Calculated properties

Task: estimate the SevenNet-l3i5+D3(BJ) (machine-learned potential) result for PbMn2I6 in C2/m.
Answer: formation energy -0.8 eV atom⁻¹

Task: estimate the r²SCAN result for Ag_Ca in sodalite-type Ca4Al6O13 (1-in-8 replacement).
Answer: ΔE_sub 7.6 eV

Q: What does PBEsol give for the NbCrSi (10-10) surface in P-62m (5.7 Å thin film)?
A: The E_surf is 3.1 J m-2.

Q: What does TM give for Hf_Ti (site 2 of 2) in Ti3C2N in C2/m (1-in-15 replacement)?
A: The average DOS within approximately ±0.4 eV of the Fermi level is 0.260 states/eV per atom.

Q: What does HSE06 give for TiMnPtAl in F-43m (remark: doubtful: it includes the strain energy of another functional's geometry)?
A: The formation energy is -0.6 eV atom⁻¹.

Task: estimate the HSE06 result for the Co3PdNi2 (11-20) surface in P3m1 (5.1 Å thin film) (remark: doubtful: the cells may be in different spin or electronic states, so their differences needn't come from the stated change).
Answer: average DOS within approximately ±0.2 eV of the Fermi level 0.252 states/eV per atom and spin polarization near the Fermi level 17.39 %

Task: estimate the SevenNet-0 (machine-learned potential) result for Zr5ScFe4Cu2 in I4/mmm.
Answer: volume 16 Å^3/atom

Task: estimate the r²SCAN result for CoPdPt2Se6 in R-3.
Answer: second-order elastic constant C33 62.78 GPa, second-order elastic constant C44 11.86 GPa, mixing energy relative to CoPd3Se6 and CoPt3Se6 in the R-3 structure -59.19 meV atom⁻¹, Poisson's ratio from the Hill-averaged bulk and shear moduli 0.347, longitudinal acoustic velocity (polycrystalline average) 3.351 km s⁻¹ and transverse elastic wave velocity in the polycrystal 1.622 km s⁻¹

Task: estimate the LDA result for F_O in MoOBr4 in I4 (1-in-5 replacement) (remark: doubtful: it includes the strain energy of another functional's geometry).
Answer: ΔE_sub -0.9 eV

Q: What does sX-LDA give for LaNiBi in F-43m (remark: doubtful: the gap is so narrow that the bands may be crossed or inverted)?
A: The calculated E_g is 0.0 eV.

Task: estimate the HSE06 result for Sb_Zr in ZrTiTe4 in P2/m (1-in-4 replacement).
Answer: average DOS within approximately ±0.4 eV of the Fermi level 0.211 states/eV per atom

Task: estimate the PET-OMat-S (machine-learned potential) result for S substituting for N in Ti3InN in Cmmm (1 in 6).
Answer: ΔE_sub 1.9 eV